{"compound": "wurtzite ZnO", "space_group": "P63mc", "system": "In on Zn's site next to interstitial H, net spin 1 μB at charge +1 and 0 μB at charge 0, in a metastable form at charge 0", "method": "HISS", "remark": "one charge is never the lowest (negative U); the pair isn't bound at some charges; this method missed its lab check", "E(+/0) - E_VBM [eV]": 3.00, "E_CBM - E(+/0) [eV]": 0.46}
{"compound": "4H-SiC", "system": "Al–Be complex (Al_Si–Be_Si), lowest-energy configuration for each charge state", "method": "DD-r2SCAN", "remark": "the spin is unsure; its two charges lie on unlike sites or axes; not checked against measurements", "E(0/-) - E_VBM [eV]": 0.42, "shift per unit pressure of the (0/-1) defect level measured from the valence band edge, ET − EV [meV/GPa]": 1, "pressure coefficient of the depth of the (0/-1) charge transition level below the conduction band edge [meV/GPa]": 2}
{"compound": "zincblende InP", "system": "N interstitial (N_i)", "method": "DD-RSH-CAM", "remark": "a lower state may be missing; a charge may not be stable; this method missed its lab check", "E(2+/+) - E_VBM [eV]": 0.21, "E_CBM - E(2+/+) [eV]": 1.24}
{"compound": "Al3InAs4", "space_group": "P-43m", "system": "Pt interstitial (Pt_i), chemically ordered alloy", "method": "r2SCAN with HSE06 band edges", "remark": "a lower state may be missing; spin-orbit coupling matters here, and is left out; less sure for a partly filled d or f shell; a charge may not be stable", "E(2+/+) - E_VBM [eV]": 0.02, "E_CBM - E(2+/+) [eV]": 2.13, "E(0/-) - E_VBM [eV]": 2.04, "E_CBM - E(0/-) [eV]": 0.11}
{"compound": "Zn on In's site beside a vacancy of Se in free-standing monolayer InSe", "method": "r2SCAN+rVV10 with spin–orbit coupling", "remark": "such values missed their lab check", "E(+/0) - E_VBM [eV]": 0.56, "E_CBM - E(+/0) [eV]": 1.48, "(+1/0) charge transition level relative to the vacuum level [eV]": -5.68, "E(0/-) - E_VBM [eV]": 1.03, "E_CBM - E(0/-) [eV]": 1.02, "(0/-1) charge transition level relative to the vacuum level [eV]": -5.21}
{"compound": "low quartz (SiO2)", "system": "S–Zr complex (S_O–Zr_Si), M_tot = 1 μ_B at q = +3, M_tot = 0 μ_B at q = +2, metastable state at q = +3", "method": "DD-r2SCAN", "remark": "it has rearranged away from the named sites; an unsure charge correction", "E(3+/2+) - E_VBM [eV]": 1.50, "E_CBM - E(3+/2+) [eV]": 9.09}
{"compound": "monoclinic HfO2", "system": "N–Sr complex (N_O–Sr_Hf), lowest-energy configuration for each charge state", "method": "DFT-r2SCAN", "remark": "not checked against measurements", "E(3+/2+) - E_VBM [eV]": 0.33, "shift per unit pressure of the (+3/+2) defect level measured from the valence band edge, ET − EV [meV/GPa]": -7, "pressure coefficient of the depth of the (+3/+2) charge transition level below the conduction band edge [meV/GPa]": 12}
{"compound": "BN", "space_group": "F-43m", "system": "Pd interstitial (Pd_i)", "method": "r2SCAN with HSE06 band edges", "remark": "a lower state may be missing; not converged with the cell's size; less sure for a partly filled d or f shell; the host's gap may be too narrow", "E(0/2-) - E_VBM [eV]": 4.86, "E_CBM - E(0/2-) [eV]": 0.93}
{"compound": "w-AlN", "system": "Zn–vacancy complex (Zn_Al–V_Al), μ_tot(q = 0) = 2 μB, μ_tot(q = -1) = 3 μB", "method": "DD-r2SCAN", "remark": "the spin is unsure; may be a broken-symmetry spin state", "E(0/-) - E_VBM [eV]": 2.17, "E_CBM - E(0/-) [eV]": 4.48}
{"compound": "zinc-blende CdTe", "space_group": "F-43m", "system": "interstitial Au", "method": "HSE06 + a hydrogenic model with r2SCAN's band mass", "remark": "a lower state may be missing; spin-orbit coupling matters here, and is left out; less sure for a partly filled d or f shell; this method missed its lab check", "E(+/0) - E_VBM [eV]": 1.56, "E_CBM - E(+/0) [eV]": 0.01}
{"compound": "ScAl7N8", "space_group": "Cm", "system": "B on N's site, an ordered alloy, on the 2a site with 4 Al neighbours at a mean 1.94 Å", "method": "G₀W₀@r2SCAN + r2SCAN relaxation energies", "remark": "an unsure finite-size correction; the host's gap may be too narrow; not converged with the cell's size; not checked against measurements", "E(6+/5+) - E_VBM [eV]": 1.01, "E(5+/4+) - E_VBM [eV]": 1.24}
{"compound": "B-Ta2O5", "system": "B atom occupying an O lattice site (B_O), site 8f (2 × Ta, mean bond length 1.92 Å)", "method": "DD-RSH-CAM", "remark": "an unsure finite-size correction", "E(5+/3+) - E_VBM [eV]": 4.21, "E_CBM - E(5+/3+) [eV]": 1.43}